DFT results

formula, symmetry, case, theory, net spin on all the C atoms [electrons], net spin on all the Mg atoms [electrons], net spin on all the Si atoms [electrons]
4H-silicon carbide, P6₃mc, "substitutional Mg impurity at the Si site paired with a C antisite on the Si site, 4H polytype, charge -1, spin 1/2, on the quasi-cubic site of Si and the quasi-cubic site of Si, about C1 symmetry", DD-PBE0 on HSE06 geometries, 0.90, 0.06, 0.04